Calculated properties

- thermal ALD of HfSi on Si-terminated HfSi(210) (axes b < c < a) from Hf(N(CH3)2)4, then SiCl4, then H2, doses: 10 Pa for 2 s then 100 Pa for 10 s then 100 Pa for 10 s, with 5 s purges: a mean-field microkinetic model on r2SCAN+rVV10//rev-vdW-DF2 (worse than guessing on published processes) (remark: this model missed its lab check; growth from the precursor alone may be false; the model has no sink for the precursor's carbon, so any that stays limits growth; saturation is unsure, as dense layers rebuild the surface; no growth of HfSi, with solid C favoured; that may be false, as this functional puts deposition too far uphill) net growth per cycle of hafnium at a deposition temperature of 100 °C 0.00 atoms/nm², net growth per cycle of silicon at a deposition temperature of 100 °C 0.00 atoms/nm²
- thermal ALD of HfN on Hf/N-terminated HfN(100) from HfI4, then H2, then NH3, doses: 10 Pa for 2 s then 100 Pa for 10 s then 100 Pa for 10 s, with 5 s purges: a mean-field microkinetic model on optB88-vdW//rev-vdW-DF2 (worse than guessing on published processes) (remark: this model missed its lab check; the model lacks some of a nitride's states, so a lack of growth may be false; no growth of HfN; that may be false, as this functional puts deposition too far uphill) net growth per cycle of hafnium at a deposition temperature of 400 °C 0.091 atoms/nm², net growth per cycle of nitrogen at a deposition temperature of 400 °C 0.12 atoms/nm²